Calculations on cesium lithium molybdate (CsLiMoO4) (P3) with r2SCAN+U yield a ⁷Li QCC of 0.383 MHz.